First-principles data

[DFT (r2SCAN)] Sc-doped GaN in the planar-constrained layered hexagonal phase (50% overall cation substitution, dopants only in every other (0001) plane), no external stress, supercell composition Ga24Sc24N48 (remark: not checked against measurements): total energy difference with respect to the wurtzite phase = 115.4 meV per formula unit
[DFT (LDA)] halite-type Al0.75Sc0.25N with gadolinium replacing 16.7% of the host cations, zero stress, one Al28Sc12Gd8N48 special quasirandom structure (SQS) (remark: the same calculation in r2SCAN+rVV10 missed its lab check): total energy difference with respect to the wurtzite phase = 102.5 meV per formula unit